TM predicts that a free-standing 2D crystal of HfZrTaS6 (P312) (1L) (remark: doubtful: it includes the strain energy of another functional's geometry) has an E_f of -1.41 eV per atom.
HSE06 gives Cu3AgHg2Si2S8 (P1) an E_f of -0.49 eV per atom.
PET-MAD-S 1.6 (machine-learned potential) gives MgHg2SeTe2 (Cm) an E_f of -0.53 eV per atom.
PBEsol gives Y2TiMnGa2B (Cm) an E_f of -0.38 eV per atom.
SevenNet-l3i5 (machine-learned potential) gives Hf2N2O (P21/m) an E_f of -2.19 eV per atom.
PBEsol gives La8Co3Pd (R-3m) an E_f of -0.16 eV per atom.
r2SCAN predicts that BaScCuSe3 (P21/m) has an E_f of -1.72 eV per atom.
BEEF-vdW gives Zr2TiNi4Si4 (Imm2) (remark: doubtful: it includes the strain energy of another functional's geometry) an E_f of -0.83 eV per atom.